At the GGA-PBEsol level, Fe2CoB2 [Immm] (at 10 GPa) shows an electronic density of states near the Fermi level (within about 0.2 eV) of 0.758 states/eV per atom, an electron spin polarization in an energy window around EF of -26.10 %, a maximum local spin moment of 1.556 μ_B, a spin-orbit-induced magnetic anisotropy energy (positive for an easy axis) of -0.053 meV atom⁻¹, a Ku of -1.055 MJ/m³ and an orbital moment of the most magnetic element of 0.030 μ_B.
According to HSE, AuPtMo [Cmmm, orthorhombic] (fixed MoPdPt cell) has a calculated bandgap of 0.0 eV.